Computed values

| crystal | system | functional | remark | result |
|---|---|---|---|---|
| H_i at the Ti3SiC2(0001)/4H-SiC(0001) interface | 3.05·10¹⁴ at./cm² | r2SCAN | a nearly equal site gives another shift; the reference site may not be converged; an idealized interface; this method failed its lab check on Si and Ge | segregation energy from bulk 4H-SiC -2.41 eV; interface segregation energy with respect to a bulk-like site in Ti3SiC2 -0.04 eV; impurity partitioning energy in Ti3SiC2 with respect to bulk 4H-SiC -2.36 eV |
| substitutional Ga on the Si site at the TiSi(010)/Si(110) interface | 0.8·10¹⁴ at./cm² | r2SCAN | the contact is strongly strained; the reference site may not be converged; an idealized interface; this method failed its lab check | interfacial segregation energy (Si bulk reference) -1.17 eV; interface segregation energy with respect to a bulk-like site in TiSi -1.10 eV |
| hydrogen in an interstitial site at the interface of a NiSi2(111) film on Si(111) with type-A orientation | 0.49·10¹⁴ at./cm² | r2SCAN | another sort of site lies lower; an idealized interface; this method failed its lab check | interfacial segregation energy (Si bulk reference) -1.34 eV; interface segregation energy with respect to a bulk-like site in NiSi2 -1.47 eV; Schottky barrier height change for electrons relative to the clean interface -0.02 eV |
| substitutional Al on the In site at the TiN(001)/InP(001) interface | 1.43·10¹⁴ at./cm² | r2SCAN | an idealized interface; this method failed its lab check on Si and Ge | interface segregation energy with respect to a bulk-like site in InP -0.20 eV |
| Te_Ge or Te_Si at the SiO2/Si0.75Ge0.25(001) interface | 0.83·10¹⁴ at./cm² | r2SCAN | another sort of site lies lower; an idealized interface; this method failed its lab check | interface segregation energy with respect to a bulk-like site in Si0.75Ge0.25 -0.22 eV; dopant-induced potential step at the SiO2/Si0.75Ge0.25 interface (positive when SiO2 bands rise relative to Si0.75Ge0.25) 0.13 eV |
| SiO2/Si(111):H_i, graded interface | 1.95·10¹⁴ at./cm² | r2SCAN | another sort of site lies lower; an idealized interface; this method failed its lab check | interfacial segregation energy (Si bulk reference) -0.15 eV |
| substitutional Sb on the Si site at the GaP/Si(001) interface | 0.84·10¹⁴ at./cm² | r2SCAN | - | interfacial segregation energy (Si bulk reference) 0.00 eV |
| Te_Si at the 7-fold CoSi2/Si(001) interface | 0.84·10¹⁴ at./cm² | r2SCAN | the contact is strongly strained; an idealized interface; this method failed its lab check | interfacial segregation energy (Si bulk reference) -1.36 eV; interface segregation energy with respect to a bulk-like site in CoSi2 -1.05 eV |